First-principles data

1. anatase TiO2 co-doped with 1 Sc and 1 P on Ti sites per 8 formula units, lowest arrangement found, stress-free, space group Cm, the ideal anatase cell's axes a ≤ b: DFT-PBEsol (remark: the same calculation in r2SCAN+rVV10 missed its lab check; the cell is polar, so this may be a frozen ferroelectric's response) soft-mode frequency along a 243 cm-1, soft-mode frequency along b 290 cm-1, soft-mode frequency along c 224 cm-1, soft-mode share of the ionic permittivity along a 0.26, soft-mode share of the ionic permittivity along b 0.29, soft-mode share of the ionic permittivity along c 0.16
2. pristine W(110), reaction AlCl3 → AlCl2* + Cl*, 1.13 nm² cell, gas at 10 Pa: transition-state theory on optB88-vdW//r²SCAN+rVV10 (remark: r2SCAN+rVV10 missed its lab check on sticking probabilities; an upper limit; no saddle was found) log10 of the reaction probability per collision (250 °C) 0.0
3. Σ33 (441)[1-10] symmetric tilt grain boundary in CsCl-type RuAl: DFT-r2SCAN shortest Al-Al distance 2.51 Å, shortest Al-Ru distance 2.32 Å, shortest Ru-Ru distance 2.28 Å
4. bare TiN(100), reaction APTES → C9H22NO3Si* + H* (by C-H scission, with the H going to the surface's N; APTES = (3-aminopropyl)triethoxysilane), 1.16 nm² cell: r²SCAN+rVV10 (remark: this method missed its lab check on barriers; crowded by its periodic images) activation barrier (from the adsorbed state) 1.30 eV, transition-state energy (relative to the separated reactants) -1.69 eV
5. N on O's site in amorphous In-Ga oxide (In:Ga = 2:1), charge -1, as a nitride ion, with N bonded to Ga at 1.89 Å, Ga at 1.92 Å, In at 2.04 Å: DFT-r2SCAN (remark: a learned potential made the glass; in a larger cell the conduction band may take its electrons) highest harmonic wavenumber of the defect's atoms, with the host held 694 cm-1, Bader charge of that N -1.52 e
6. O2* → 2 O* on EtCp-precovered Ir(111) (1.2 EtCp/nm²), 1.61 nm² cell: RPBE//rev-vdW-DF2 activation barrier from the adsorbed reactant 0.21 eV, reverse activation barrier from the separately adsorbed products 2.22 eV
7. elementary step Si2H6* → SiH3SiH2* + H* on the Ru/Si-terminated (110) surface of RuSi in the CsCl structure type: harmonic transition-state theory on rev-vdW-DF2 (remark: this method missed its lab check on barriers; an adsorbate has partly split; it probably has a faster way to split) log10 of the forward rate constant in s⁻¹ (200 °C) 9.3, log10 of the forward rate constant in s⁻¹ (300 °C) 10.2, log10 of the forward rate constant in s⁻¹ (400 °C) 10.8
8. monoclinic ZrO2 [P21/c], Hg on Zr's site, net spin 0 μB at charge 0 and 1 μB at charge -1, in a metastable form at charge -1: DD-r²SCAN (remark: one charge is never the lowest (negative U); the host also self-traps holes; such values missed their lab check) vertical emission energy if radiative (hole capture at charge -1) 2.57 eV, vertical photoionization energy (hole release from charge 0) 5.66 eV
9. P at the coincidence interface of Cu(111) with β-Si3N4(0001), one solute atom per 0.50 nm², matched at 9:1 surface cells, rotated by 0°, Si3N4 strained by -0.3% and -0.3%: DFT-PBEsol (remark: the same calculation in r2SCAN missed its lab check; an idealized interface, with no sites tried inside the Si3N4; the conductor would break within itself first; the fracture surfaces are metastable; includes a transfer of charge that parted faces wouldn't have) Rice-Wang change in the work of separation per solute atom (negative if embrittling) (solute on the Si3N4 fracture surface) 0.13 eV
10. monoclinic HfO2 [P21/c], Y on Hf's site, charge -1, no free-carrier scattering, 1e20 defects/cm³, 300 K, relaxation-time approximation: PBEsol (partly with r²SCAN force constants) + T-matrix and Boltzmann transport (remark: the same calculation in r2SCAN missed its lab check on dopants that give free carriers; the defect's scattering is probably a little low; the host's anharmonic force constants fit less well than usual) phonon frequency (below which 50% of the heat is carried) 2.2 THz, phonon mean free path (below which 50% of the heat is carried) 43 nm
11. Al-doped polar orthorhombic HfO2 (Pca2₁) with Al on 6.25% of cation sites and charge-compensating vacancies on 1.56% of O sites, (001) film at -1% biaxial strain, one quasi-random Hf30Al2O63 cell, uniform polarization reversal through the tetragonal structure: DFT (LDA) (remark: the same calculation in r2SCAN+rVV10 missed its lab check; the tetragonal structure is distorted; real films switch at far lower fields) intrinsic coercive field from the path's steepest slope (forward) 14.8 MV/cm, intrinsic coercive field from the path's steepest slope (backward) 9.6 MV/cm
12. free-standing GeO2(101) thin film (rutile, P42/mnm, 6 cation layers), 2×1 cell, with 1 NH3 taken up on each face per 46 Å² cell: r²SCAN+rVV10 (remark: not checked against measurements) effective coordination number in cation layer 1 (counted from the surface, mean of both faces) 4.9, effective coordination number in cation layer 2 (counted from the surface, mean of both faces) 6.0, effective coordination number in cation layer 3 (counted from the surface, mean of both faces) 6.0